{"compound": "Ta_3 cluster on graphene", "system": "lowest form found, unreacted with the surface", "method": "GGA-PBEsol", "remark": "the same calculation in r2SCAN+rVV10 missed its lab check", "energy gain per atom on clustering of isolated adatoms (positive if clustering is favorable) [eV]": 2.88, "E_(N−1) + E1 − EN (adsorbed clusters and isolated adatom) [eV]": 4.96, "energy per atom relative to the bulk metal [eV]": 3.86, "per-atom atomization energy of the supported cluster, to free atoms and the bare surface [eV]": 5.07}
{"compound": "InGaZnO4 in a low-density amorphous state at 5.24 g/cm³", "system": "O atom (neighbours Ga at 1.83 Å (which has 4 O), Ga at 1.89 Å (5 O), Ga at 1.95 Å (5 O)), defect-free, quenched sample 1", "method": "LAK ΔSCF on r2SCAN geometries", "remark": "not checked against measurements; a learned potential made the glass", "O 1s XPS binding energy shift vs. the mean over O atoms in the defect-free film [eV]": 0.22}